First-principles data

## PdSeF$_6$ [No. 148]
r2SCAN shifted to the HSE06 gap results
long-wavelength refractive index: 1.91
high-frequency dielectric constant: 3.65
real refractive index (589 nm): 2.04
zero-frequency electronic birefringence Δn(0): 0.056
birefringence (λ = 589 nm): 0.068
Abbe coefficient: 7.1